Simulation summary

Within r²SCAN, Zr2Pt2Cu2InAl (P-4m2) is found to have a permittivity at 633 nm (ε1) of 1.6 and a permittivity at 633 nm (ε2) of 16. La$_4$Bi$_2$N$_2$S (C2/m, No. 12) was studied in r2SCAN+rVV10, where its permittivity at 633 nm (ε1) equals 11 and its permittivity at 633 nm (ε2) equals 4.1. Within r²SCAN, Sc$_4$C$_5$ (Pbam, No. 55) is found to have a permittivity at 633 nm (ε1) of 2.4 and a permittivity at 633 nm (ε2) of 7.8. Within r²SCAN, La$_2$CdIn (Fm$\bar{3}$m, No. 225) is found to have a permittivity at 633 nm (ε1) of -1.9 and a permittivity at 633 nm (ε2) of 21. Within r²SCAN, ZrPt$_6$In (P4/mmm, No. 123) is found to have a permittivity at 633 nm (ε1) of 4.2 and a permittivity at 633 nm (ε2) of 33. Ca$_4$Ag$_3$Ga (Pmm2, No. 25) was studied in r²SCAN, where its permittivity at 633 nm (ε1) equals -9.0 and its permittivity at 633 nm (ε2) equals 9.4. Pt5AgSi (P4/mmm) was studied in r²SCAN, where its permittivity at 633 nm (ε1) equals -9.5 and its permittivity at 633 nm (ε2) equals 23. Within r²SCAN, CaRh$_2$In$_2$ (P4/mbm, No. 127) is found to have a permittivity at 633 nm (ε1) of -2.8 and a permittivity at 633 nm (ε2) of 15. Ti$_2$Pd$_6$Cu (Fmmm, No. 69) was studied in r²SCAN, where its permittivity at 633 nm (ε1) equals 4.8 and its permittivity at 633 nm (ε2) equals 26. Ni$_2$PdGe$_2$ (Pm, No. 6) was studied in r²SCAN, where its permittivity at 633 nm (ε1) equals -2.5 and its permittivity at 633 nm (ε2) equals 19. La$_6$Sb$_3$AsS$_2$ (C2/m, No. 12) was studied in r2SCAN+rVV10, where its permittivity at 633 nm (ε1) equals 7.7 and its permittivity at 633 nm (ε2) equals 6.8. Th$_2$Cu (I4/mcm, No. 140) was studied in r²SCAN, where its permittivity at 633 nm (ε1) equals -25 and its permittivity at 633 nm (ε2) equals 33. ScMgB (R-3m) was studied in r²SCAN, where its permittivity at 633 nm (ε1) equals -6.4 and its permittivity at 633 nm (ε2) equals 16. Zr$_4$GaAl (P4/mcc, No. 124) was studied in r²SCAN, where its permittivity at 633 nm (ε1) equals 2.2 and its permittivity at 633 nm (ε2) equals 17. NiB (Pnma) was studied in r²SCAN, where its permittivity at 633 nm (ε1) equals 1.9 and its permittivity at 633 nm (ε2) equals 17. Ba$_3$Ag$_4$In$_2$ (C2/m, No. 12) was studied in r²SCAN, where its permittivity at 633 nm (ε1) equals -7.3 and its permittivity at 633 nm (ε2) equals 11. Within r²SCAN, TiFe$_2$Co$_5$ (I4/mmm, No. 139) is found to have a permittivity at 633 nm (ε1) of 9.6 and a permittivity at 633 nm (ε2) of 26. Ca$_2$Rh$_3$Si (P6$_3$/mmc, No. 194) was studied in r²SCAN, where its permittivity at 633 nm (ε1) equals -2.9 and its permittivity at 633 nm (ε2) equals 19. Within r²SCAN, Ti$_2$FeIn (P4/mmm, No. 123) is found to have a permittivity at 633 nm (ε1) of 4.0 and a permittivity at 633 nm (ε2) of 22. CoAl$_2$ (Fddd, No. 70) was studied in r²SCAN, where its permittivity at 633 nm (ε1) equals 1.7 and its permittivity at 633 nm (ε2) equals 14. Ca3Au2Al7 (R-3m) was studied in r²SCAN, where its permittivity at 633 nm (ε1) equals -8.3 and its permittivity at 633 nm (ε2) equals 20. NdPtSn (P$\bar{6}$2m, No. 189) was studied in r²SCAN, where its permittivity at 633 nm (ε1) equals 7.0 and its permittivity at 633 nm (ε2) equals 23. LiAg5Cl8 (I-4) was studied in r²SCAN, where its permittivity at 633 nm (ε1) equals 1.6 and its permittivity at 633 nm (ε2) equals 1.1. Ti$_2$Ni$_2$Cu$_2$InAl (P$\bar{4}$m2, No. 115) was studied in r²SCAN, where its permittivity at 633 nm (ε1) equals 6.3 and its permittivity at 633 nm (ε2) equals 14. Within r²SCAN, MoCrAl (I4mm, No. 107) is found to have a permittivity at 633 nm (ε1) of 16 and a permittivity at 633 nm (ε2) of 29. Ba$_2$Pt$_6$GeB (R$\bar{3}$m, No. 166) was studied in r²SCAN, where its permittivity at 633 nm (ε1) equals 0.94 and its permittivity at 633 nm (ε2) equals 17. Within r²SCAN, ScHfRuZn (P4mm, No. 99) is found to have a permittivity at 633 nm (ε1) of 6.3 and a permittivity at 633 nm (ε2) of 24. Within r²SCAN, TaNb$_8$ (I4/mmm, No. 139) is found to have a permittivity at 633 nm (ε1) of -1.7 and a permittivity at 633 nm (ε2) of 16. MgRh$_2$Zn$_3$ (P2$_1$/m, No. 11) was studied in r²SCAN, where its permittivity at 633 nm (ε1) equals -5.1 and its permittivity at 633 nm (ε2) equals 20. Within r²SCAN, NiCuZn (Imm2) is found to have a permittivity at 633 nm (ε1) of -9.0 and a permittivity at 633 nm (ε2) of 16. Ca2Ag4InSn3 (P-4m2) was studied in r²SCAN, where its permittivity at 633 nm (ε1) equals -6.6 and its permittivity at 633 nm (ε2) equals 9.9. Within r²SCAN, RhCuSn$_4$ (I4/mcm, No. 140) is found to have a permittivity at 633 nm (ε1) of -3.8 and a permittivity at 633 nm (ε2) of 32.